First-principles data

Within HSE06+D3(BJ), Cl_Se in W₃MoS₆Se₂ (Imm2) (1 in every 4 substituted) is found to have a computed largest gap near EF of 1.302 eV and a computed energy of the lowest unoccupied state relative to the highest occupied state of 0.000 eV.
Within HSE06, Mo_Si in γ-dimagnesium silicate (1 in every 8 substituted) (remark: doubtful) is found to have a computed largest gap near EF of 3.622 eV. Measurements on undoped Mg2SiO4 (forsterite, Pnma) find a band gap of 8.7 eV (300 K, normal-incidence specular reflectance).
Within HSE06, Zn_In (site 2 of 5) in In₅AlAs₄Sb₂ (P3m1) (1 in every 15 substituted) is found to have a computed largest gap near EF of 0.229 eV and a computed energy of the lowest unoccupied state relative to the highest occupied state of 0.000 eV.
Within TASK, SiO2 (P6322) is found to have a computed largest gap near EF of 8.587 eV and a computed energy of the lowest unoccupied state relative to the highest occupied state of 8.587 eV. Measurements on SiO2 (amorphous) find a band gap of 8.9 eV (approximate).
V_Mo⁰ (site 4 of 4) in Mo₄SSe₆Te (Pm) (24-atom supercell) was studied in r²SCAN0 (remark: doubtful: the cell, or its vacuum, may be too small for this result), where its computed largest gap near EF equals 0.889 eV and its computed energy of the lowest unoccupied state relative to the highest occupied state equals 0.889 eV.
N_O (site 2 of 2) in LuH₂O₂Cl (Pnma) (with 12.5% nitrogen) was studied in HSE06, where its computed largest gap near EF equals 2.894 eV, its computed energy of the lowest unoccupied state relative to the highest occupied state equals 2.399 eV and its net spin magnetic moment per cell equals 1 μ_B.
Within HSE06, BaCO₃ (barium carbonate) (Imm2) is found to have a computed largest gap near EF of 6.029 eV and a computed energy of the lowest unoccupied state relative to the highest occupied state of 6.029 eV.
Within HSE06, Tl_Ga in chalcopyrite CGSe (with 10% thallium) is found to have a computed largest gap near EF of 1.191 eV and a computed energy of the lowest unoccupied state relative to the highest occupied state of 1.191 eV. When undoped CuGaSe2 (chalcopyrite, I-42d) is measured, the band gap is 1.72 eV.
Pb_Si in HP-clinoenstatite magnesium metasilicate (with 12.5% lead) was studied in B3LYP, where its computed largest gap near EF equals 4.499 eV and its computed energy of the lowest unoccupied state relative to the highest occupied state equals 4.499 eV. In experiments on undoped MgSiO3 (enstatite, Pbca), the band gap is 8.8 eV (300 K, normal-incidence specular reflectance).
Within HSE06, Au_Ag (site 2 of 2) in NaScAg₂Cl₆ (R3) (1 in every 8 substituted) is found to have a computed largest gap near EF of 4.173 eV and a computed energy of the lowest unoccupied state relative to the highest occupied state of 4.173 eV.
Hg substituting for Zn in Sr3Cu2Zn2Sb4 (P-3m1) (1 in 6) was studied in PBE0-1/3 (remark: doubtful), where its computed largest gap near EF equals 1.096 eV and its computed energy of the lowest unoccupied state relative to the highest occupied state equals 1.096 eV.
Within r2SCAN, a neutral Sc vacancy in Sc2In2AlN5 (R-3m) (40-atom cell) is found to have a computed largest gap near EF of 2.000 eV and a computed energy of the lowest unoccupied state relative to the highest occupied state of 0.000 eV.